Computed values

## Sc2Ir3Rh3B4 (P2/m), Pt substituting for Rh (site 1 of 3), 1 in 6
r2SCAN+SOC results
remark: doubtful: it includes the strain energy of another functional's geometry
substitution energy E$_{sub}$: 0.21 eV

## orthorhombic GaPd$_3$Sr$_2$Ge$_4$ (No. 21), Ca substituting for Sr, 1 in 6
DFT (PBEsol) results
substitution energy E$_{sub}$: 0.12 eV